compound & space group & case & functional & N(E) within ~0.2 eV of E$_F$ [states/eV per atom] \\
\hline
Mg3Hf4Zr2 & P-1 & at 4 GPa & hybrid DFT (HSE06) & 0.380 \\
trigonal HfVSi$_2$C$_4$ & P3m1 & - & WC & 0.283 \\